DFT results

According to HSEsol, LaPd in P21/m has a calculated energy band gap of 0.0 eV.
According to r2SCAN+SOC, an Ag5Cu4(010) slab in #42 (11.8 Å thick film) has a workfunction of 4.3 eV.